According to r2SCAN meta-GGA, Ca2MgZn2 (C2/c) has an average QTAIM charge of Ca of 1.31 e, an average QTAIM charge of Mg of 0.81 e and an average QTAIM charge of Zn of -1.71 e.
At the r2SCAN meta-GGA level, monoclinic Ga21Ni10Yb4 (#12) shows an average QTAIM charge of Yb of 1.36 e, an average QTAIM charge of Ni of -0.63 e and an average QTAIM charge of Ga of 0.04 e.
At the r2SCAN meta-GGA level, monoclinic NpAg3Se4 (#12) shows an average QTAIM charge of Ag of 0.41 e, an average QTAIM charge of Np of 1.88 e and an average QTAIM charge of Se of -0.78 e.
At the r2SCAN meta-GGA level, tetragonal Al2Pt2NiMnTi2 (#115) shows an average QTAIM charge of Ti of 1.49 e, an average QTAIM charge of Mn of -0.49 e, an average QTAIM charge of Ni of -0.83 e, an average QTAIM charge of Pt of -2.70 e and an average QTAIM charge of Al of 1.87 e.